First-principles data

Crystal, Symmetry, Method, Formation enthalpy [eV/atom]
Ti2SiGe, P2/m, vdW-DF2, -0.24
TiAg2, P4/nmm, SevenNet-l3i5 (machine-learned potential), -0.07